Calculated properties

[DFT (r2SCAN)] ScZr2C3 (P-3m1): bulk modulus B = 202 GPa
[r2SCAN+U] MgMoO4 (I4132): bulk modulus B = 60 GPa